Task: estimate the PBEsol on rescaled r²SCAN geometries result for nitrogen trapped by the titanium vacancy in cubic RuTi in Pm-3m (N with 1 Ru and 4 Ti neighbors, one Ru having left its site to become an antisite on the Ti sublattice) (remark: not checked against measurements).
Answer: binding energy of interstitial N to the vacancy (positive if they attract, without zero-point energy) 0.42 eV and binding energy of interstitial N to the vacancy (positive if they attract, with zero-point energy from r2SCAN) 0.41 eV

Task: estimate the PBEsol on rescaled r²SCAN geometries result for nitrogen trapped by the silicon vacancy in hexagonal Ti5Si3 in P6_3/mcm (N adjacent to 4 Ti) (remark: not checked against measurements; a site further from the vacancy may bind it more).
Answer: binding energy of interstitial N to the vacancy (positive if they attract, without zero-point energy) -0.96 eV and binding energy of interstitial N to the vacancy (positive if they attract, with zero-point energy from r2SCAN) -0.93 eV

Task: estimate the r²SCAN+rVV10 on rescaled r²SCAN geometries result for nitrogen trapped by the carbon vacancy in cubic NbC in Fm-3m (N adjacent to 6 Nb) (remark: not checked against measurements).
Answer: binding energy of interstitial N to the vacancy (positive if they attract, without zero-point energy) 4.96 eV and binding energy of interstitial N to the vacancy (positive if they attract, with zero-point energy from r2SCAN) 5.02 eV